First-principles data

MS-PBEl run on monoclinic As6Ca3Hf2Zr (C2/m), V_Hf×, 36-atom cell finished: density of states within about 0.4 eV of the Fermi level = 0.306 states/eV per atom